Simulation summary

PBEsol predicts that a tin substitutional on silicon (Sn_Si) in Mn5Si3-type Y5Si3 (1 in 12) has a substitution energy of 0.00 eV.
r2SCAN predicts that Ga7P2Sb5 in Cm has a cell parameter a of 7.286 angstrom, a cell length b of 4.207 angstrom and a c-axis length of 24.17 angstrom.
r2SCAN predicts that Hf4Zr2CN5 in C2/m has a cell parameter a of 5.589 angstrom, a cell length b of 9.701 angstrom, a c-axis length of 5.595 angstrom, a crystal density of 11.37 g/cm^3, a mean NN distance of 2.258 angstrom and a β (conventional cell) of 109.6 degrees.
PBEsol gives Fe in P6/mmm (remark: doubtful) a spin polarization near the Fermi level of 21.63 %.
PET-OMAD-S (machine-learned potential) gives Rh4Zn3Sb in I4/mmm a bulk modulus B of 182 GPa.
r2SCAN predicts that Sn substituting for Ga (site 2 of 3) in Sr2Rh3PtGa4 in P-4m2 (1 in 16) has a substitution energy of 0.30 eV.
r2SCAN gives a neutral niobium-site vacancy (V_Nb) (next to 4 C and 2 N) in ZrNbCN in Pmm2 (32-atom cell) a D(E) averaged from about 0.4 eV below to about 0.4 eV above EF of 0.292 states/eV per atom.
r2SCAN gives a magnesium substitutional on silver (Mg_Ag) (5-fold site) in Ag2Cr2O7 in P-1 (1 in 8) (remark: doubtful) a substitution energy of -4.45 eV.
PET-OMAD-S (machine-learned potential) predicts that Ca2Pt2In3Sn in Cm has a ΔEf of -0.74 eV/atom.
r2SCAN predicts that In3GaAl2P6 in C222 has a directionally averaged hole effective mass (harmonic mean) of 0.259 m0 and a median optical excitation energy of 4.731 eV.
PBEsol predicts that a selenium substitutional on phosphorus (Se_P) (site 1 of 3) in W2P3 in C2/m (1 in 18) has a substitution energy of 0.47 eV.
AM05 gives CoPt4Ni in P4/mmm a total magnetic moment per atom of 0.65 Bohr magnetons per atom.